Computed values

the Cu/TaN/Cu trilayer of fcc Cu(111) and N-terminated rock-salt TaN(111), 7 atomic planes thick (bottom/middle/top, surface cell ratio 13:9:13, ε_max = 1.5%, in-plane rotation of close-packed rows between adjacent crystals 14° (lower interface), 14° (upper interface), leads co-oriented) was studied in PBEsol + Landauer transport (remark: the same calculation in r2SCAN missed its lab check on sharp joins of pure metals; an idealized interface; a form of nearly equal energy has another resistance; a layer is distorted or partly rebuilt), where its resistance-area product equals 15.2 fΩ m², its 1 − T̄ (T̄ = mean electron transmission probability) equals 94.4 % and its area-normalised Landauer conductance, G/A equals 0.06216 ×10¹⁵ S/m². an hcp Zr bicrystal boundary of symmetric tilt type, GB plane (11-25), tilt axis [1-100] was studied in LAK + Landauer transport (remark: the same calculation in r2SCAN missed its lab check; may depend on the cell's size; the boundary changed form in its last relaxation), where its resistance-area product equals 4.00 fΩ m², its 1 − T̄ (T̄ = mean electron transmission probability) equals 68.4 % and its area-normalised Landauer conductance, G/A equals 0.1709 ×10¹⁵ S/m². Within LAK + Landauer transport, the Cu-Cu contact between fcc (111) faces with interfacial B at 12 at/nm² (stacking from bottom to top, close-packed rows parallel, leads aligned) (remark: the same calculation in r2SCAN missed its lab check on sharp joins of pure metals; an idealized interface; a lower structure may exist) is found to have a resistance-area product of 0.488 fΩ m², a 1 − T̄ (T̄ = mean electron transmission probability) of 35.3 % and an area-normalised Landauer conductance, G/A of 0.7229 ×10¹⁵ S/m². Within PBEsol + spin-orbit coupling + Landauer transport, the N-terminated rock-salt TaN(111)/fcc Al(111) interface (stacking from bottom to top, 13:16 coincidence cell, strain ≤ 0.4%, close-packed rows rotated by 14° from one crystal to the next) (remark: the same calculation in r2SCAN missed its lab check on sharp joins of pure metals; an idealized interface; a layer is distorted or partly rebuilt) is found to have a resistance-area product of 4.08 fΩ m² and an area-normalised Landauer conductance, G/A of 0.2112 ×10¹⁵ S/m².